Computed values

optPBE-vdW predicts that MgZn2Se3 (I-4m2) has a lowest Γ-point phonon frequency excluding acoustic modes (imaginary reported as negative) of 69.18 cm⁻¹.
r2SCAN gives IrPt2 (Immm) a lowest Γ-point phonon frequency excluding acoustic modes (imaginary reported as negative) of 104.2 cm⁻¹.
PBEsol predicts that CuAu2Zn (I-4m2) has a lowest Γ-point phonon frequency excluding acoustic modes (imaginary reported as negative) of 88.36 cm⁻¹, an ab-plane electron-phonon resistivity at 300 K of 6.641 micro-ohm cm, a c-axis resistivity due to electron-phonon scattering at 300 K of 5.656 micro-ohm cm, an electron-phonon coupling constant λ of 0.338 and an electronic mean free path ℓ at 300 K of 14.01 nm.
SevenNet-l3i5+D3(BJ) (machine-learned potential) predicts that Ba2CuNiO4 (C2/m) (biaxially strained by -1% in the (001) plane) has a lowest Γ-point phonon frequency excluding acoustic modes (imaginary reported as negative) of 63.86 cm⁻¹.
PBEsol gives TiWGe (I4mm) a lowest Γ-point phonon frequency excluding acoustic modes (imaginary reported as negative) of 175.5 cm⁻¹, an ab-plane electron-phonon resistivity at 300 K of 50.89 micro-ohm cm, a c-axis resistivity due to electron-phonon scattering at 300 K of 30.58 micro-ohm cm, an electron-phonon coupling constant λ of 0.376 and an electronic mean free path ℓ at 300 K of 4.561 nm.
PET-OMat-S (machine-learned potential) gives TaNb2W3 (P4/mmm) a lowest Γ-point phonon frequency excluding acoustic modes (imaginary reported as negative) of 68.08 cm⁻¹.
PBEsol predicts that SrIr2B2N (I4/mmm) (at 5 GPa) has a lowest Γ-point phonon frequency excluding acoustic modes (imaginary reported as negative) of 125.0 cm⁻¹.
PBEsol predicts that Sr2ZrSnO6 (C2/m) has a lowest Γ-point phonon frequency excluding acoustic modes (imaginary reported as negative) of 73.79 cm⁻¹, an average high-frequency dielectric constant of 4.397 and a mean long-wavelength refractive index of 2.097.